Computed values

formula & symmetry & case & functional & remark & result \\
\hline
NbSi2 & P6_222 & Mn hopping between interstitial positions & RPBE on r²SCAN geometries & - & magnetic moment of Mn at the transition state 0.82 μ_B \\
W & Im-3m & solute Mn on the (110) surface, unreconstructed, with the step along [1-11], on the vicinal (5 4 -1) surface with terraces 11.6 Å wide, one Mn per 8.2 Å of step, with Mn as an adatom on the terrace & DFT-PBEsol & - & Mn magnetic moment 3.3 μ_B \\
Al2Cu & I4/mcm & Mn_Cu-N_i pair, θ phase structure, 96-site supercell, 3.87 Å apart, sharing 1 host neighbour, N beside 4 Al & DFT-r2SCAN & the functionals find different magnetic states & Mn magnetic moment 2.73 μ_B; N magnetic moment 0.01 μ_B \\
Ru & P6_3/mmc & solute element Mn at the (0001)-oriented free surface, unreconstructed, with the A step (close-packed, with a square microfacet), on the vicinal (01-19) surface with terraces 10.5 Å wide on average, between A and B steps in turn, one Mn per 8.1 Å of step, with Mn attached to the step as an adatom & r²SCAN+rVV10 on rescaled PBEsol geometries & this functional magnetizes the slab & Mn magnetic moment 3.9 μ_B \\
Al3Ni2 & P-3m1 & Mn diffusing by the vacancy mechanism, on Ni's site, paired with a vacancy of Ni & DFT-r2SCAN & - & magnetic moment of Mn at the transition state 3.02 μ_B; relaxation volume ΔV_rel at the transition state 7.5 Å³; shortest Mn-Al interatomic distance at the saddle point 2.45 Å; shortest Mn-Ni interatomic distance at the saddle point 2.64 Å \\
AlTi2N & P6_3/mmc & Mn hopping between interstitial positions & optB86b-vdW on r²SCAN geometries & - & Mn magnetic moment in the lowest-energy configuration 1.44 μ_B \\
AlMo3 & Pm-3n & Mn diffusing by the vacancy mechanism, on Mo's site, paired with a vacancy of Mo & optB86b-vdW on r²SCAN geometries & - & magnetic moment of Mn at the transition state 1.70 μ_B \\